DFT-HSE06 run on hexagonal lanthanum(III) oxide, complex of a substitutional Sr impurity at the La site and an O vacancy, lowest-energy structure taken separately for each charge (remark: not checked against measurements) finished: relaxation volume (charge 0) = 5.9 Å³
ωB97X-D3(BJ) run on intermediate of the gas-phase ligand exchange Pt(acac)2 + BCl3 → Pt(acac)Cl + BCl2OC(CH3)(CHC(CH3)(O)), singlet, with both the old and the new bonds; acac: acetylacetonate finished: B-O distance (bond that the reaction forms) = 1.43 Å, B-O Mayer bond order (bond that the reaction forms) = 1.03
DFT-HSE06 run on wurtzite AlN (P63mc), Hf on Al's site next to S on N's site, charge +1, spin 1/2, about Cs symmetry, nucleus: Hf with 4 N at 2.03 to 2.40 Å and 1 S at 2.41 Å, part of the defect and with the most spin (remark: hardly checked against measurements for such a metal; the orbital term is left out, and may be large; the isotropic part lacks core polarization) finished: principal ¹⁷⁷Hf hyperfine value (smallest in size) = -32.6 MHz, principal ¹⁷⁷Hf hyperfine value (middle in size) = -36.6 MHz, principal ¹⁷⁷Hf hyperfine value (largest in size) = -69.8 MHz
RPBE-D3//r2SCAN+rVV10 run on CO adsorption on fluorinated rutile-phase GeO2(110) (5.6 F_t and 5.6 F_br per nm²), intact molecule, surface coverage 0.93 nm^-2 (remark: not checked against measurements; depends on the slab's thickness) finished: adsorption energy (negative if bound) = -0.14 eV
r2SCAN+rVV10 run on P21/c Hf0.25Zr0.75O2 with 12.5% of the cations replaced by Ga, charge-balanced by O vacancies at 3.12% site concentration, fully relaxed, single Zr21Hf7Ga4O62 SQS finished: density = 6.680 g/cm³, effective polar phonon frequency = 345 cm-1
DFT-r2SCAN run on cubic ordered AlSb0.125As0.875 (No. 216), substitutional Ni impurity at the Al site, ordered alloy, 16e site, 3 As + 1 Sb neighbours at a mean 2.49 Å (remark: this charge state isn't settled) finished: Bader charge of the Ni atom (defect charge +1) = 0.13 e, Bader charge of the Ni atom (defect charge 0) = 0.22 e
RPBE run on W at the coincidence-site-lattice (CSL) interface of Cu(111) and trigonal Ta2N(0001) with Ta termination, Γ = 1/0.72 atoms/nm², 13:9 interface supercell, twisted by 13.9°, Ta2N lattice strained -1.2% and -1.2% (remark: the same calculation in r2SCAN missed its lab check; an idealized interface, with no sites tried inside the Ta2N; the conductor would break within itself first) finished: Rice-Wang change in the work of separation per solute atom (negative if embrittling) (solute on the Ta2N fracture surface) = 0.62 eV
optB88-vdW//rev-vdW-DF2 run on overlayer of Al(CH3) on Al-terminated NiAl(100), surface cell area 1.0 nm² (remark: not checked against measurements) finished: mean formation energy per adsorbate (9.0 per nm², against Al(s), CH4(g) and H2(g)) = -0.09 eV, mean formation energy per adsorbate (10.0 per nm², against Al(s), CH4(g) and H2(g)) = 0.14 eV
LC-ωPBE-D3(BJ)/SMD//B3LYP-D4 with no outer waters run on aqueous conversion of [Ru(SO4)2(OH)(H2O)3]²⁻ (octahedral, doublet, ligand bound by 2 sulfuryl O) to [Ru(SO4)2(OH)(H2O)2]²⁻ (octahedral, doublet, ligand bound by 3 sulfuryl O), balanced by liquid water; ligand, in any protonation state: sulfate (remark: not checked against measurements) finished: standard Gibbs energy change at 25 °C = 9.0 kJ/mol
DFT-r2SCAN run on tetragonal hafnium orthosilicate (No. 141), interstitial Zr atom, in the lowest-energy configuration along its migration path (remark: a rival form or path lies close; not checked against measurements) finished: relaxation volume (charge +4, Fermi level at the valence band top) = 18.4 Å³, relaxation volume (charge +4, Fermi level at the conduction band bottom) = 34.3 Å³
r2SCAN+rVV10 run on pristine β-Ga2O3(010), band of the rock of CH3 bonded to N (the 2nd highest in wavenumber of 3 such; one mode per cell) at the reacting site after the step SiMe3(NMe2) → SiMe3* + NMe2*, cell area 1.4 nm² (remark: such values missed their lab check in r2SCAN+rVV10; the product may have lower forms) finished: harmonic wavenumber = 1190 cm-1, harmonic wavenumber with D in place of H = 968 cm-1
DFT-HSE06 run on V on Si's site near the interface of nitrided SiO2 on the polar faces of 4H-SiC, 3.1 Å into the 4H-SiC from interface 1, the Si face, (0001), of 4H-SiC against nitrided SiO2 (remark: one site in one model) finished: transition level above valence band of 4H-SiC (+1/0) = 0.76 eV, transition level above valence band of 4H-SiC (0/-1) = 1.70 eV
transition-state theory on PBEsol with r2SCAN+rVV10's prefactor run on single Mn adatom at a close-packed step on the Au(100) surface (remark: the same calculation in r2SCAN+rVV10 missed its lab check on barriers; the prefactor is assumed, and may be tenfold off) finished: rate per path of descending the step by exchange (25 °C) = 2.2e+07 s⁻¹, rate per path of descending the step by exchange (100 °C) = 2.6e+08 s⁻¹, rate per path of descending the step by exchange (250 °C) = 4.2e+09 s⁻¹, rate per path of descending the step by exchange (400 °C) = 2e+10 s⁻¹
DFT-r2SCAN run on hexagonal tungsten carbide (No. 187), S_i migration, S on the C site with that atom kicked out in the ground state, at the highest saddle point for 3D diffusion, where S has 3 W and 6 C neighbors finished: Bader charge of S = -0.24 e, Bader volume of S = 9.5 Å³
r2SCAN-D4/SMD//B3LYP-D4 run on Zr–N bond scission in Zr(OH)3-NHZr(OH)3 (oxidized Zr nitride surface cluster) by aqueous HF in the presence of H3O⁺, with 3 extra waters treated explicitly, 1 mol L⁻¹ preassembled etchant, metal first coordinates the incoming group (remark: this method missed its lab check; includes the metal's uptake of water; the metal may hold too few waters; forms with a further bridge, which can be much lower, were left out) finished: Gibbs energy of the reactant complex relative to the separated reactants (25 °C) = -189.7 kJ/mol, Gibbs energy of the second transition state relative to the separated reactants (Zr-N breaks and 2 H transfers, 25 °C) = -176.4 kJ/mol, Gibbs energy of the product complex relative to the separated reactants (25 °C) = -301.0 kJ/mol
r2SCAN on HSE06 geometries run on 4H-SiC (P63mc), C on Si's site next to vanadium (V, which isn't a vacancy) on Si's site, 4H polytype, charge 0, spin 1/2, on the quasi-cubic site of Si and the quasi-cubic site of Si, about C1 symmetry, nucleus: Si with 4 C at 1.86 to 1.89 Å, 3.13 Å from the atom with the most spin (remark: rough, as it's sensitive to the k-mesh; the isotropic part lacks core polarization) finished: isotropic ²⁹Si hyperfine coupling a = -26.7 MHz, axial ²⁹Si hyperfine coupling b (A∥ = a + 2b) = -1.16 MHz